Calculated properties

clean Ge(001)-2x1 with its in-plane lattice constant changed by −1.5%, reaction GeH4(g) → GeH3* + H* (dissociative adsorption) at the two atoms of one dimer (bare Ge and bare Ge), 2.48 nm² simulation cell
functional: HSE06-D3(BJ)//r2SCAN+rVV10
remark: not checked against measurements
adsorption energy of the reactant before it reacts (negative values mean binding): -0.50 eV
reaction energy from separated reactants to product: -1.73 eV